AlTaWO₇ (space group Cc, #9) / r2SCAN+rVV10 / formation energy: -2.84 eV per atom
ScFe₂Sn (space group Fm3̄m, #225), no spin / r2SCAN / formation energy: 0.14 eV per atom
In₁₃P₁₁S₃ (space group P3, #143) / r2SCAN+rVV10 / formation energy: -0.39 eV per atom
Lu2Zn2O5 (space group C2/m) / r2SCAN / formation energy: -2.74 eV per atom